Computed values

Ti3SnC2 MAX phase [P63/mmc] by DFT (r2SCAN) => ħω_max 83 meV